DFT results

With HISS, we obtain for 1T-silicon ditelluride (No. 164) (+3% [11-20] uniaxial strain, lateral dimensions fixed) a computed bandgap energy of 0.00 eV.